First-principles data

When tricarbonyl(trimethylenemethane)ruthenium adsorbed on a full inhibitor layer of (dimethylamino)dimethyl(octyl)silane (bound by SiMe2(nOct)(NMe2) + H* → SiC10H23* + C2H7N; 2.8 per nm²), less one molecule per cell, on amorphous SiO2 with 4.1 OH per nm² (1.45 nm² cell) is calculated with optB88-vdW//r2SCAN+rVV10 (remark: not checked against measurements; one patch of a glass that a learned potential made; the reference layer relaxed to a lower form; the slab has a lower form), the E_ads of the molecule (negative = bound) is -0.95 eV. We ran transition-state theory on rev-vdW-DF2//r2SCAN+rVV10 on the reaction Zr(NMe2)4 → C8H23N4Zr* + H* (by C-H scission; Zr(NMe2)4 = tetrakis(dimethylamido)zirconium) at a full inhibitor layer of aniline (bound by aniline → C6H6N* + ½ H2; 2.7 per nm²) on bare W(110) (1.48 nm² cell, gas at 10 Pa) (remark: not checked against measurements; a product has no bond to the surface, and might desorb; an unconfirmed saddle; assumes that the H is carried off; with estimated vibrations) and found that its log10 of the site-normalised net rate (s⁻¹) at 150 °C, parallel reactions not considered is -9.7, its log10 of the site-normalised net rate (s⁻¹) at 250 °C, parallel reactions not considered is -9.2 and its log10 of the site-normalised net rate (s⁻¹) at 350 °C, parallel reactions not considered is -8.8.